Computed values

compound	theory	remark	BDE(0 K) [eV]
vapor-phase MoF2(NH2) splitting into neutral MoF2 and NH2 fragments	B2GP-PLYP-D3(BJ)//ωB97X-D3(BJ)	not checked against measurements	3.78